Calculated properties

## ordered NaMg0.5Cd0.5 (P63/mmc), +3% uniaxial strain parallel to [1-100]
MACE-MPA-0 (machine-learned potential) results
frequency of the lowest Γ-point optical mode (negative values denote imaginary frequencies): 40.22 cm⁻¹

## ZnMg2O3 (C2/m)
PBE+D3(BJ) results
average electron effective mass: 0.30 mₑ

## Au3Y (Pm-3m)
PBEsol results
electronic density of states near the Fermi level (within about 0.2 eV): 0.530 states/eV per atom
Fermi velocity averaged over the Fermi surface: 6.977 10⁵ m/s

## GeSc2Te4 (Cmme)
PBE results
V/N: 29.2 A^3/atom